Simulation summary

Task: estimate the r²SCAN shifted to the HSE06 gap result for Tl3Sc2CrS6 in C2/m.
Answer: n (E ∥ a, λ = 589 nm) 3.37, index of refraction along b at a wavelength of 589 nm 3.42 and n(589 nm, E ⊥ ab) 3.54

Q: What does r²SCAN+rVV10 shifted to the HSE06 gap give for C18H21O6P in P1?
A: The index of refraction at 40° to the a-axis for a wavelength of 589 nm is 1.57, the n (λ = 589 nm, E at 49° to b) is 1.73 and the refractive index n for 589 nm light polarised at 28° to the c axis is 1.76.

Task: estimate the r²SCAN+rVV10 shifted to the HSE06 gap result for MnH3C7O3 in P-1.
Answer: index of refraction at 47° to the a-axis for a wavelength of 589 nm 1.90, n (λ = 589 nm, E at 32° to b) 1.92 and refractive index n for 589 nm light polarised at 38° to the c axis 2.09

Q: What does r²SCAN+U shifted to the HSE06 gap give for KLiUBr6 in P-31c?
A: The RI at 589 nm (polarization ⊥ c) is 1.79 and the refractive index along the c axis at 589 nm is 1.77.